Simulation summary

compound; space group; functional; result
CaBi(PO4)Cl2; P-1; r2SCAN; "density 4.06 g/cm³; energy above competing phases 32 meV/atom; cohesive energy 4.72 eV/atom"
Zr2TiBe3Si3; P-62m, #189; r2SCAN; "density 4.51 g/cm³; energy above competing phases 39 meV/atom; cohesive energy 5.29 eV/atom; states at Fermi level 0.14 per eV per atom"